amorphous SiO2 with 4.1 OH per nm², C atom (in C3H7Cl2Si; bonded to 2 H, C and Si) of the adsorbed product of the step O-H* + Si(nPr)Cl3 → O-Si(nPr)Cl2* + HCl, coverage 0.69 per nm² / PBEsol ΔSCF on r2SCAN+rVV10 geometries (remark: its lab check passed, but had no case like this; one small patch, and a learned potential made the glass; the surface is metastable, as it has a lower form; the product may have lower forms) / C 1s XPS peak position on a binding-energy scale zeroed at the adsorbate-free surface's vacuum level and calibrated with one measured line: 290.13 eV